When titanium(II) oxide (No. 189) is calculated with r2SCAN, the theoretical E<sub>g</sub> is 0.00 eV. We ran MACE-MPA-0 (machine-learned potential) on the neutral nitrogen vacancy (next to 3 Ge and 1 Mg) in magnesium germanium nitride (No. 156) (36-atom supercell, referenced to the pure elements) and found that its energy of formation is 1.70 eV. When Al4As3P (P-43m) is calculated with PBEsol (remark: doubtful), the low-frequency dielectric constant is 11.3. When the (001) facet of FeSi-type manganese silicide (film thickness 9.0 Å) is calculated with LDA, the magnetic moment is 0.79 μB per atom.